1. La5LuSb6 (C2/m): TM density of states within about 0.4 eV of the Fermi energy 0.186 states/eV per atom
2. Ru2NiAl2 (I4mm), +2.4% uniaxial strain along [001], other dimensions held: LAK density of states within about 0.2 eV of the Fermi energy 0.943 states/eV per atom
3. Be2Zn3Se2Te3 (R3m): HSE06 calculated minimum direct band gap 2.100 eV
4. AuCl3 (P2_1/c), sheared by +3% between the [001] and [010] axes: rev-vdW-DF2 strong-absorption onset (α = 10 μm⁻¹) 1.535 eV, reflectance at 589 nm 28.44 %, refractive index n (λ = 589 nm) 2.243, imaginary refractive index (589 nm) 1.421, refractive index n (λ = 193 nm) 2.009, imaginary refractive index (193 nm) 0.273
5. CuBiSb (I4mm): LDA (remark: doubtful: it includes the strain energy of another functional's geometry) formation energy per atom 0.22 eV atom⁻¹
6. TeAsBr (P3m1): r2SCAN+D3(BJ) formation energy per atom -0.34 eV atom⁻¹
7. Ni7CoIn4 (P-6m2): r2SCAN mass per unit volume 9.344 g/cm^3, avg. NN distance rNN 2.513 Å, a-axis length 4.281 Å, unit-cell parameter c 10.40 Å, average Co-site bond length (11 nearest neighbors) 2.675 Å
8. monoclinic Cu2SiS3 (Cc), at p = 2.5 GPa: r2SCAN cell volume per atom 17.0 Å³/atom
9. ordered NaBa0.5Sr0.5BO3 (Cm), -2% (100) biaxial strain: PBEsol conduction-band effective mass 0.53 m_0
10. ZnRhSi2 (P4/nmm), +1.5% uniaxial strain along [010]: r2SCAN cell volume per atom 14.6 Å³/atom
11. CrCu5 (Cmmm): PBEsol density of states within about 0.2 eV of the Fermi energy 0.490 states/eV per atom, spin polarization around the Fermi energy 4.85 %, maximum local spin moment 3.129 μ_B, orbital moment of the most magnetic element -0.015 μ_B
12. V4Co5Sb5 (I-4), -1% biaxial strain in the (100) plane: PBEsol calculated band gap 0.60 eV
13. MnFeAl (I4mm): r2SCAN-L density of states within about 0.2 eV of the Fermi energy 0.792 states/eV per atom, mean Fermi velocity ⟨vF⟩ 2.319 10⁵ m/s, spin polarization around the Fermi energy -12.58 %, maximum local spin moment 1.205 μ_B
14. Ba2Sr2Se3Te (Pmmm), +2% biaxial strain in the (001) plane, other dimensions held: HSE06 calculated minimum direct band gap 2.740 eV, ΔE vs. the undeformed cell 7.606 meV/atom, average of the two in-plane principal stresses (tension taken as positive) 1.663 GPa
15. CoPd5 (Amm2): PBEsol cell volume per atom 14.1 Å³/atom
16. Co4Ni (Immm): r2SCAN net magnetic moment μ 1.60 Bohr magnetons per atom